crystal; theory; remark; result
decomposition of adsorbed CHCCCHCHC to adsorbed CCHCHC and adsorbed CHC on the Ir(211) surface; RPBE//rev-vdW-DF2; -; activation barrier from the adsorbed reactant 1.23 eV
the reaction SiFN(CH3)2* → SiN(CH3)2* + F* on Si-terminated C54-TiSi2(111); r2SCAN+rVV10//rev-vdW-DF2; the same calculation in rev-vdW-DF2 missed its lab check; activation barrier from the adsorbed reactant 0.89 eV
CH2C(a) → CH2(a) + C(a), NbSi2(10-12), Si termination; RPBE//rev-vdW-DF2; -; activation barrier from the adsorbed reactant 1.23 eV
dissociation of adsorbed CCHCHC(C)O into adsorbed CCHCHCC and O on Rh(211); RPBE//rev-vdW-DF2; -; activation barrier from the adsorbed reactant 1.49 eV
CH2C(C)CH2_ads → CH2CC_ads + CH2_ads on Mo2N(001) (β phase, Mo/N surface termination); optB88-vdW//rev-vdW-DF2; "the same calculation in rev-vdW-DF2 missed its lab check; the program warned about an electronic state"; activation barrier from the adsorbed reactant 1.58 eV
SiI3* → SiI2* + I* on the Si-terminated tetragonal MoSi2(112) surface; r2SCAN+rVV10//rev-vdW-DF2; the same calculation in rev-vdW-DF2 missed its lab check; activation barrier from the adsorbed reactant 0.47 eV
dissociation of adsorbed AlClI into AlI* and Cl* on Al-terminated θ-CuAl2(001); RPBE//rev-vdW-DF2; -; activation barrier from the adsorbed reactant 0.46 eV
the reaction AlH(CH3)I* → AlH(CH3)* + I* on Al-terminated γ-TiAl(110); optB88-vdW//rev-vdW-DF2; the same calculation in rev-vdW-DF2 missed its lab check; "activation barrier from the adsorbed reactant 0.06 eV; energy of the transition state relative to the gas-phase reactant -1.82 eV"